DFT results

With DFT-r2SCAN, we obtain for an O atom (bonded to 1 In, 1 Ga and 1 Zn; to 1 Ga and 2 Zn without the defect; 2.64 Å from the defect) at an O vacancy holding one H (charge +1; as H on metal; the missing O was bonded to 2 In and 2 Zn; nearest metals Zn at 1.7 Å, In at 2.3 Å, Zn at 2.4 Å, In at 2.8 Å and Zn at 4.3 Å) in reduced-density amorphous InGaZnO4 (ρ = 5.24 g cm⁻³) (remark: such values missed their lab check; a learned potential made the glass; includes a lasting rearrangement of the glass) a ¹⁷O NMR quadrupolar coupling parameter C_Q of 4.44 MHz and an EFG asymmetry parameter η of 0.72.